{"formula": "Cu2B2STe2Se", "sg": "C2", "xc": "r2SCAN", "lattice constant a [Å]": 11.21, "lattice constant b [Å]": 5.599, "lattice constant c [Å]": 5.279, "density [g/cm³]": 5.807, "mean distance to the nearest neighbour [Å]": 2.143, "β of the conventional cell [°]": 117.3}
{"formula": "Li2HgBr4", "sg": "I-42m", "case": "at 0.5 GPa", "xc": "r2SCAN", "lattice constant a [Å]": 5.843, "lattice constant c [Å]": 11.57, "density [g/cm³]": 4.489, "mean distance to the nearest neighbour [Å]": 2.531, "shortest distance from Li to its first shell of neighbours [Å]": 2.511, "longest distance from Li to its first shell of neighbours [Å]": 2.511}
{"formula": "Rh3Ti", "sg": "Pm-3m", "case": "uniaxially strained by -1.5% along [111]", "experiment": "unstrained Rh3Ti (Pm-3m): a = 3.815 Å (77.5 to 80 at% Rh, annealed 600 to 1630 C), density = 10.51 g/cm³", "xc": "r2SCAN", "lattice constant a [Å]": 3.810, "density [g/cm³]": 10.71, "mean distance to the nearest neighbour [Å]": 2.678, "shortest distance from Ti to its first shell of neighbours [Å]": 2.678, "longest distance from Ti to its first shell of neighbours [Å]": 2.710, "mean transverse strain [%]": 0.330}
{"formula": "BiSbSTe2", "sg": "Cm", "case": "uniaxially strained by +1% along [010]", "xc": "r²SCAN+D3(BJ)", "lattice constant a [Å]": 20.22, "lattice constant b [Å]": 4.242, "lattice constant c [Å]": 7.281, "density [g/cm³]": 6.628, "mean distance to the nearest neighbour [Å]": 2.895, "shortest distance from Te to its first shell of neighbours [Å]": 2.919}
{"formula": "Al3InSb2P2", "sg": "P3m1", "xc": "HSE06", "lattice constant a [Å]": 4.179, "lattice constant c [Å]": 13.76, "density [g/cm³]": 3.999, "mean distance to the nearest neighbour [Å]": 2.475, "shortest distance from Al to its first shell of neighbours [Å]": 2.372, "longest distance from Al to its first shell of neighbours [Å]": 2.666}
{"formula": "ZnAl2SnO6", "sg": "R3", "xc": "r2SCAN", "lattice constant a [Å]": 5.023, "lattice constant c [Å]": 13.37, "density [g/cm³]": 5.698, "mean distance to the nearest neighbour [Å]": 1.905}
{"formula": "Al4Ga4TeSe7", "sg": "P3m1", "case": "uniaxially strained by -2% along [11-20]", "xc": "r²SCAN+D3(BJ)", "lattice constant a [Å]": 3.785, "lattice constant c [Å]": 32.81, "density [g/cm³]": 4.409, "mean distance to the nearest neighbour [Å]": 2.452, "shortest distance from Ga to its first shell of neighbours [Å]": 2.418, "longest distance from Ga to its first shell of neighbours [Å]": 2.584}
{"formula": "Ir5Pt3", "sg": "P4/mmm", "xc": "r2SCAN", "lattice constant a [Å]": 2.741, "lattice constant c [Å]": 15.57, "density [g/cm³]": 21.95, "mean distance to the nearest neighbour [Å]": 2.700, "shortest distance from Ir to its first shell of neighbours [Å]": 2.660, "longest distance from Ir to its first shell of neighbours [Å]": 2.795}